First-principles data

crystal, space group, theory, result
monoclinic ordered Mg0.125Cd0.125Zn0.75O, Cm, PBE, mean bond length at the Cd site for 4-fold coordination 2.178 Å; mean bond length at the Mg site for 4-fold coordination 2.004 Å
monoclinic CdSn2O3, Cm, PBE, mean bond length at the Cd site for 4-fold coordination 2.340 Å
monoclinic ordered Mg0.2Cd0.8O, Cm, PBEsol, mean bond length at the Cd site for 4-fold coordination 2.195 Å
monoclinic MgCd2Zn3O6, C2, PBE, mean bond length at the Cd site for 4-fold coordination 2.202 Å; mean bond length at the Mg site for 4-fold coordination 1.997 Å
monoclinic ordered Mg0.25Cd0.75O, Pm, r²SCAN, mean bond length at the Cd site for 4-fold coordination 2.201 Å